First-principles data

crystal  case  theory  remark  result
Ge(100)-(2×1), with one H on each dimer atom  etch step (*Ge)2(*GeH)GeCl + H2O(g) → (*Ge)2GeCl(OH) + *GeH2 (H2O breaking the Ge-Ge dimer bond), 1.28 nm² cell  transition-state theory on RPBE//r²SCAN+rVV10  r2SCAN+rVV10 missed its lab check on barriers  log10 of the elementary-step rate per free surface site in s⁻¹ from the gas at p = 1 Torr and T = 25 °C -22.2; log10 of the elementary-step rate per free surface site in s⁻¹ from the gas at p = 1 Torr and T = 250 °C -11.5; log10 of the elementary-step rate per free surface site in s⁻¹ from the gas at p = 1 Torr and T = 600 °C -5.8
otherwise H-covered 2×1 surface of diamond(001)  reaction H(g) + F* → HF(g) (abstraction by a radical) at a surface C atom, next to an H-covered C atom, in-plane cell area 1.01 nm²  transition-state theory on rev-vdW-DF2//r²SCAN+rVV10  r2SCAN+rVV10 missed its lab check on barriers  common logarithm of the barrier-crossing frequency per free site, in s⁻¹, from the gas at 1 Torr and 700 °C 2.3; common logarithm of the barrier-crossing frequency per free site, in s⁻¹, from the gas at 1 Torr and 900 °C 2.9; common logarithm of the barrier-crossing frequency per free site, in s⁻¹, from the gas at 1 Torr and 1100 °C 3.4
Si0.5Ge0.5(100)-(2×1), with one F on each dimer atom  etch step (*Ge)(*Si)GeF2 + HF(g) → (*Si)GeF3 + *GeH (HF breaking the Ge-Ge back bond; once the site has reacted with 1 F2), at the Ge that starts bonded to F at 1.72, F at 1.78, Si at 2.40 and Ge at 2.43 Å, whose 2.43 Å bond breaks, 1.22 nm² cell  transition-state theory on rev-vdW-DF2//r²SCAN+rVV10  r2SCAN+rVV10 missed its lab check on barriers; one random arrangement of the alloy  log10 of the elementary-step rate per free surface site in s⁻¹ from the gas at p = 1 Torr and T = 25 °C -20.3; log10 of the elementary-step rate per free surface site in s⁻¹ from the gas at p = 1 Torr and T = 250 °C -10.4; log10 of the elementary-step rate per free surface site in s⁻¹ from the gas at p = 1 Torr and T = 600 °C -5.1; log10 of the rate constant in s⁻¹ for reaction from the adsorbed state at 25 °C -17.8; log10 of the rate constant in s⁻¹ for reaction from the adsorbed state at 250 °C -4.9; log10 of the rate constant in s⁻¹ for reaction from the adsorbed state at 600 °C 2.1
α-cristobalite SiO2(101) with 4.9 single Si-OH groups per nm²  reaction O-Mn(C5H5)* + H2O → O-Mn(OH)* + CpH (co-reactant's ligand exchange; following O-H* + MnCp2 → O-Mn(C5H5)* + CpH; the grafted Mn is bonded to one O and one OH of the surface), A = 1.63 nm² per surface cell  transition-state theory on ωB97M-V//r²SCAN+rVV10  r2SCAN+rVV10 missed its lab check on barriers; a lower path may exist; the products lie above the transition state; the reference surface isn't in its lowest form; the reference surface relaxed to a lower form  common logarithm of the barrier-crossing frequency per free site, in s⁻¹, from the gas at 1 Torr and 100 °C 1.0; common logarithm of the barrier-crossing frequency per free site, in s⁻¹, from the gas at 1 Torr and 200 °C 1.1; common logarithm of the barrier-crossing frequency per free site, in s⁻¹, from the gas at 1 Torr and 300 °C 1.2; common logarithm of the barrier-crossing frequency per free site, in s⁻¹, from the gas at 1 Torr and 400 °C 1.3; log10 of the rate constant in s⁻¹ from the adsorbed state at 100 °C 3.1; log10 of the rate constant in s⁻¹ from the adsorbed state at 200 °C 5.1
β-Si3N4(0001) with 6.0 NH2 and 6.0 NH per nm²  reaction N-H* + BF3 → N-BF2* + HF (first ligand exchange), 1.50 nm² cell  transition-state theory on RPBE//r²SCAN+rVV10  r2SCAN+rVV10 missed its lab check on barriers; a lower path may exist  common logarithm of the reaction rate in s⁻¹ per open site under 1 Torr of reactant gas at 300 °C -8.3; common logarithm of the reaction rate in s⁻¹ per open site under 1 Torr of reactant gas at 400 °C -6.9; log10 of the rate constant (s⁻¹) for reaction from the adsorbed state at 100 °C -10.9; log10 of the rate constant (s⁻¹) for reaction from the adsorbed state at 200 °C -6.0; log10 of the rate constant (s⁻¹) for reaction from the adsorbed state at 300 °C -2.7; log10 of the rate constant (s⁻¹) for reaction from the adsorbed state at 400 °C -0.4
Si(001) surface with a 2×1 surface unit cell and H termination  reaction SiCl4(g) + H* → SiCl3* + HCl(g) (exchange with a surface group; the two bonds swap partners) at a surface Si atom, A = 2.36 nm² per surface cell  transition-state theory on RPBE//r²SCAN+rVV10  not checked against measurements; another reaction may be faster  common logarithm of the barrier-crossing frequency per free site, in s⁻¹, from the gas at 1 Torr and 400 °C -18.2; common logarithm of the barrier-crossing frequency per free site, in s⁻¹, from the gas at 1 Torr and 600 °C -13.4; common logarithm of the barrier-crossing frequency per free site, in s⁻¹, from the gas at 1 Torr and 800 °C -10.3; common logarithm of the barrier-crossing frequency per free site, in s⁻¹, from the gas at 1 Torr and 1000 °C -8.2
bare GaAs(110)  reaction NH2N(CH3)2(g) → NH2* + N(CH3)2* (dissociative adsorption; NH2 goes to the As atom and N(CH3)2 to the Ga atom) at two bonded surface atoms (bare Ga and bare As), A = 1.35 nm² per surface cell  transition-state theory on RPBE//r²SCAN+rVV10  r2SCAN+rVV10 missed its lab check on barriers; a spin crossing wasn't calculated  common logarithm of the barrier-crossing frequency per free site, in s⁻¹, from the gas at 1 Torr and 400 °C -7.6; common logarithm of the barrier-crossing frequency per free site, in s⁻¹, from the gas at 1 Torr and 550 °C -6.0; common logarithm of the barrier-crossing frequency per free site, in s⁻¹, from the gas at 1 Torr and 700 °C -4.8; log10 of the rate constant in s⁻¹ from the adsorbed state at 400 °C 1.8; log10 of the rate constant in s⁻¹ from the adsorbed state at 550 °C 4.0; log10 of the rate constant in s⁻¹ from the adsorbed state at 700 °C 5.5
bare Pd(111) facet  reaction N2H4 → NHNH2* + H* (dissociative adsorption), A = 1.05 nm² per surface cell  transition-state theory on rev-vdW-DF2//r²SCAN+rVV10  r2SCAN+rVV10 missed its lab check on barriers; its electronic state is in doubt  common logarithm of the barrier-crossing frequency per free site, in s⁻¹, from the gas at 1 Torr and 300 °C 4.8; common logarithm of the barrier-crossing frequency per free site, in s⁻¹, from the gas at 1 Torr and 400 °C 4.3; log10 of the rate constant in s⁻¹ from the adsorbed state at 100 °C 3.3; log10 of the rate constant in s⁻¹ from the adsorbed state at 200 °C 5.3; log10 of the rate constant in s⁻¹ from the adsorbed state at 300 °C 6.6; log10 of the rate constant in s⁻¹ from the adsorbed state at 400 °C 7.6
clean (1-102) face of α-phase Al2O3  etch step CH3Cl(g) → CH3 (on 1 O) + Cl (on 1 Al) (CH3Cl breaking its C-Cl bond), simulation cell of 1.22 nm²  transition-state theory on HSE06-D3(BJ)//r²SCAN+rVV10  not checked against measurements  log10 of the elementary-step rate per free surface site in s⁻¹ from the gas at p = 1 Torr and T = 250 °C -7.7; log10 of the elementary-step rate per free surface site in s⁻¹ from the gas at p = 1 Torr and T = 600 °C -3.7; log10 of the rate constant in s⁻¹ for reaction from the adsorbed state at 25 °C -17.0; log10 of the rate constant in s⁻¹ for reaction from the adsorbed state at 250 °C -4.3; log10 of the rate constant in s⁻¹ for reaction from the adsorbed state at 600 °C 2.4